Computed values

## C12H6KN4O2S (P21/m)
r2SCAN+rVV10 results
field gradient Vzz (K): -1.95 ×10²¹ V/m²
field gradient's asymmetry (K): 0.03
quadrupole coupling size (K): 2.84 MHz
highest NQR line (K): 1.42 MHz
field gradient Vzz (O): 12.2 ×10²¹ V/m²
field gradient's asymmetry (O): 0.07